compound  case  theory  remark  Arrhenius activation energy for desorption of the gaseous product at 250 °C [eV]  log10 of the desorption rate constant of the gaseous product in s⁻¹ at 250 °C
amorphous HfO2 surface with 6.7 OH groups per nm² on which MoF6 has dissociated into adsorbed MoF5 and F (one O atom moves from the surface to Mo as the product relaxes)  reaction MoOF5* + H2 → MoHOF4* + HF, 1.19 nm² supercell, gas pressure 10 Pa  transition-state theory on rev-vdW-DF2//r2SCAN+rVV10  not checked against measurements; one patch of a glass that a learned potential made; the precursor's own reaction is doubtful; with estimated vibrations  0.54  10.7
a-Si3N4 with 4.3 NH2/nm² and 4.3 NH/nm²  reaction NH2* + benzotriazole → C6H4N3* + NH3, 1.16 nm² supercell, gas pressure 10 Pa  transition-state theory on HSE06-D3(BJ)//r2SCAN+rVV10  not checked against measurements; its edge-sharing tetrahedra may be unusually reactive; one patch of a glass that a learned potential made; the slab has a lower form  0.42  10.8